DFT results

orthorhombic MoB | HSEsol (remark: without LO-TO splitting) | ω_max(Γ) 709 cm-1
ordered GeSe0.5Te0.5 (space group #25) | optPBE-vdW (remark: without LO-TO splitting) | ω_max(Γ) 170 cm-1
CoPt4Ni (space group #123), +0.75% uniaxial strain along [100] | PBEsol (remark: without LO-TO splitting) | ω_max(Γ) 251 cm-1
Hg3S2Te (space group #156) | PET-OMat-S+D3(BJ) (machine-learned potential) (remark: without LO-TO splitting) | ω_max(Γ) 268 cm-1
MgCdZn2Se2S2 (space group #5) | HISS (remark: without LO-TO splitting) | ω_max(Γ) 358 cm-1
In2B3As2Sb3 (space group #160) | SevenNet-0 (machine-learned potential) (remark: without LO-TO splitting) | ω_max(Γ) 604 cm-1
Pt4S2Se5Te (space group P3m1), +1% biaxial strain in the (0001) plane | r2SCAN+D3(BJ) (remark: without LO-TO splitting) | ω_max(Γ) 307 cm-1
Na2GaF5 (space group #123) | PET-MAD-S 1.6 (machine-learned potential) (remark: without LO-TO splitting) | ω_max(Γ) 659 cm-1
Li2Al2Se3Te (space group #5) | PET-MAD-S 1.6 (machine-learned potential) (remark: without LO-TO splitting) | ω_max(Γ) 376 cm-1
YCuMnGe2 (space group #119) | r2SCAN (remark: without LO-TO splitting) | ω_max(Γ) 260 cm-1
TaGeAs (space group #107) | LDA (remark: without LO-TO splitting) | ω_max(Γ) 247 cm-1
WNi (space group #51) | PBEsol (remark: without LO-TO splitting) | ω_max(Γ) 252 cm-1
TiPt4Al3 (space group #123) | PET-OMat-S (machine-learned potential) (remark: without LO-TO splitting) | ω_max(Γ) 365 cm-1
Hf5Al2 (space group #12), at 6 GPa | PBEsol (remark: without LO-TO splitting) | ω_max(Γ) 306 cm-1
ordered Ba0.8Ca0.2Te (space group #166) | r2SCAN (remark: without LO-TO splitting) | ω_max(Γ) 185 cm-1
Al3BAs3Sb (space group #156), on the lattice of Al3BP3Sb | PBEsol (remark: without LO-TO splitting) | ω_max(Γ) 569 cm-1
Ti3AuAl2 (space group #123) | HSE06 (remark: without LO-TO splitting) | ω_max(Γ) 313 cm-1
Li4CuBr5 (space group #160) | vdW-DF-cx (remark: without LO-TO splitting) | ω_max(Γ) 380 cm-1
Hf4CN (space group Cmmm) | r2SCAN (remark: without LO-TO splitting) | ω_max(Γ) 631 cm-1
LaCuIn2Si (space group Imm2) | MACE-MPA-0 (machine-learned potential) (remark: doubtful: it relaxed to a cell whose proportions differ from the given one's by over 8%; without LO-TO splitting) | ω_max(Γ) 264 cm-1
InGa2Al2As5 (space group #119), -1.5% uniaxial strain along [110] | r2SCAN (remark: without LO-TO splitting) | ω_max(Γ) 387 cm-1
Nb2V3Fe (space group #166), -1.5% biaxial strain in the (0001) plane | PBEsol (remark: without LO-TO splitting) | ω_max(Γ) 416 cm-1
CaCu4Sb2 (space group R-3m) | r2SCAN (remark: without LO-TO splitting) | ω_max(Γ) 195 cm-1
Zn2HgTe3 (space group #24) | r2SCAN (remark: without LO-TO splitting) | ω_max(Γ) 184 cm-1
Rb4SSe (space group P4/mmm), +0.5% biaxial strain in the (001) plane | HSE06 (remark: without LO-TO splitting) | ω_max(Γ) 153 cm-1
SrZnSi2N4 (space group #82) | PBEsol (remark: without LO-TO splitting) | ω_max(Γ) 888 cm-1
Sc4Pd3PtBi4 (space group #215) | PET-OMat-S (machine-learned potential) (remark: without LO-TO splitting) | ω_max(Γ) 216 cm-1
AgInSn2 (space group #123) | PBEsol (remark: without LO-TO splitting) | ω_max(Γ) 112 cm-1
ordered Mg0.75Zn0.25O (space group #221) | PBEsol (remark: without LO-TO splitting) | ω_max(Γ) 517 cm-1
rock-salt TaC (space group Fm-3m), -1% biaxial strain in the (110) plane | AM05 (remark: without LO-TO splitting) | ω_max(Γ) 613 cm-1
GaBP2 (space group #160) | PET-OMAD-S+D3(BJ) (machine-learned potential) (remark: without LO-TO splitting) | ω_max(Γ) 723 cm-1
Zr2InSn (space group #123) | HSE06 (remark: without LO-TO splitting) | ω_max(Γ) 200 cm-1